V_O near the interface of SiO2 on Si0.75Ge0.25(110), Si0.75Ge0.25 lattice-matched in plane to Si (2.4 Å deep in the a-SiO2 layer measured from interface 1, bonded to 2 Si) was studied in HISS (remark: one site in one model; not converged with the cell's size; the same calculation in HSE06 missed its lab check), where its effective correlation energy U_eff at charge state +1 equals -2.72 eV. Within TASK, interstitial O near the interface of amorphous Al2O3 on bixbyite In2O3(001) (0.4 Å into the amorphous Al2O3 from interface 2, bonded to 2 Al + 1 In at charge +2, bonded to 4 Al at charge -2) (remark: one site in one model; the defect moves or rebonds away from this site; its depth differs with its charge; a lower state of another sort isn't counted; the same calculation in HSE06 missed its lab check) is found to have an effective correlation energy U_eff at charge state +1 of 0.82 eV. Within r²SCAN, an N vacancy near the interface of Si3N4 on polar Al0.25Ga0.75N surfaces (5.0 Å inside a-Si3N4, from interface 1, the metal face (0001) of Al0.25Ga0.75N against Si3N4, at a 3-fold Si-coordinated site) (remark: one site in one model; includes a wider rearrangement of the stack; the same calculation in HSE06 missed its lab check) is found to have an effective correlation energy U_eff at charge state 0 of 0.73 eV. Within HSE, near-interfacial O_i defect in an a-ZrO2/a-SiO2 stack (0.4 Å into amorphous ZrO2 from interface 1, bonded to 1 O + 1 Zr at charge +2 and to 1 Si + 1 Zr at charge -2) (remark: one site in one model; includes a wider rearrangement of the stack; not converged with the cell's size; this method missed its lab check) is found to have an effective correlation energy U_eff at charge state +1 of 0.78 eV, an effective correlation energy U_eff at charge state 0 of 0.25 eV and an effective correlation energy U_eff at charge state -1 of -0.46 eV. Within HISS, an interface-adjacent H interstitial in the Al2SiO5/GaN(0001) heterostructure (3.3 Å inside the amorphous Al2SiO5 from interface 2, where it meets the N face (000-1) of GaN, charge +1 geometry bonded to 1 O, charge -1 geometry bonded to 2 Al) (remark: one site in one model; includes a wider rearrangement of the stack; not converged with the cell's size; the same calculation in HSE06 missed its lab check) is found to have an effective correlation energy U_eff at charge state 0 of -4.54 eV. Within HISS, In_As near the HfO2/In-terminated InAs(001) interface (InAs side of interface 1 (upper cation-terminated (001) face, against HfO2), 8.2 Å deep, coordinated by 4 In) (remark: one site in one model; not converged with the cell's size; the same calculation in HSE06 missed its lab check) is found to have an effective correlation energy U_eff at charge state +1 of 0.27 eV. Within HISS, interstitial O near the interface of amorphous HfO2 on amorphous InGa3Zn2O8 (0.1 Å into the amorphous HfO2 from interface 2, bonded to 1 Hf + 2 O at charge +2, bonded to 2 Hf + 1 In at charge -2) (remark: one site in one model; the same calculation in HSE06 missed its lab check) is found to have an effective correlation energy U_eff at charge state +1 of -0.01 eV and an effective correlation energy U_eff at charge state 0 of 1.74 eV. a Ga vacancy near the interface of Al2O3 on Ga-terminated GaAs(001) (3.2 Å into the GaAs from interface 1, the upper cation-terminated (001) face of GaAs against Al2O3, at a site bonded to 4 As) was studied in TASK (remark: one site in one model; includes a wider rearrangement of the stack; the defect moves or rebonds away from this site; not converged with the cell's size; the same calculation in HSE06 missed its lab check), where its effective correlation energy U_eff at charge state +2 equals -0.41 eV, its effective correlation energy U_eff at charge state +1 equals 1.33 eV and its effective correlation energy U_eff at charge state 0 equals -0.53 eV. Within HISS, substitutional Mo on the Al site near the interface of amorphous Al2O3 on monolayer MoS2 (2.3 Å deep in the a-Al2O3 layer measured from interface 1, bonded to 4 O) (remark: one site in one model; includes a wider rearrangement of the stack; not converged with the cell's size; the same calculation in HSE06 missed its lab check) is found to have an effective correlation energy U_eff at charge state +2 of 0.55 eV and an effective correlation energy U_eff at charge state +1 of 1.56 eV. an O vacancy near the interface of amorphous Al2O3 on ZnO(11-20) (0.5 Å into the ZnO from interface 1, at a site bonded to 1 Al + 3 Zn) was studied in HISS (remark: one site in one model; the same calculation in HSE06 missed its lab check), where its effective correlation energy U_eff at charge state +1 equals -0.36 eV. Within r²SCAN, an O vacancy near the interface of SiO2 on 4H-SiC(1-100) (5.5 Å into the amorphous SiO2 from interface 1, at a site bonded to 2 Si) (remark: one site in one model; the same calculation in HSE06 missed its lab check) is found to have an effective correlation energy U_eff at charge state +1 of -0.45 eV. an N vacancy near the interface of SiO2 on Si3N4 (model 2) (4.9 Å deep in the a-Si3N4 layer measured from interface 2, bonded to 3 Si) was studied in TASK (remark: one site in one model; the carrier is trapped on other atoms nearby; its rebonding leaves an atom further out short of a bond; not converged with the cell's size; the same calculation in HSE06 missed its lab check), where its effective correlation energy U_eff at charge state +1 equals 1.80 eV. a Si vacancy near the interface of pseudomorphic Si0.5Ge0.5 on Si(001) (7.5 Å into the Si from interface 1, at a site bonded to 4 Si) was studied in HISS (remark: one site in one model; the same calculation in HSE06 missed its lab check), where its effective correlation energy U_eff at charge state +1 equals 0.26 eV, its effective correlation energy U_eff at charge state 0 equals 0.43 eV and its effective correlation energy U_eff at charge state -1 equals 0.32 eV. a Si vacancy near the interface of nitrided SiO2 on Si(110) (Si side of interface 1, 2.7 Å in, site bound to 4 Si) was studied in r²SCAN (remark: one site in one model; a nearby site is lower; a lower state of another sort isn't counted; the defect moves or rebonds away from this site; includes a wider rearrangement of the stack; its rebonding leaves an atom further out short of a bond; the same calculation in HSE06 missed its lab check), where its effective correlation energy U_eff at charge state -1 equals 0.05 eV. Within TASK, an interface-adjacent H interstitial in the HfO2/GaAs(110) heterostructure (1.7 Å into the amorphous HfO2 from interface 2, the lower (110) face of GaAs against HfO2, bonded to 1 O at charge +1, bonded to 1 Ga + 1 Hf at charge -1) (remark: one site in one model; the H stays a proton, with its electrons on the stack's own atoms; its depth differs with its charge; the same calculation in HSE06 missed its lab check) is found to have an effective correlation energy U_eff at charge state 0 of -1.94 eV. an O vacancy near the interface of Hf0.5Zr0.5O2/SiO2 on Si(001) (interface 2: first SiO2/Hf0.5Zr0.5O2 interface, depth in amorphous Hf0.5Zr0.5O2: 1.7 Å, nearest neighbors of site: 3 Hf) was studied in r²SCAN (remark: one site in one model; not converged with the cell's size; a lower structure may be missing; the same calculation in HSE06 missed its lab check), where its effective correlation energy U_eff at charge state +1 equals -0.02 eV.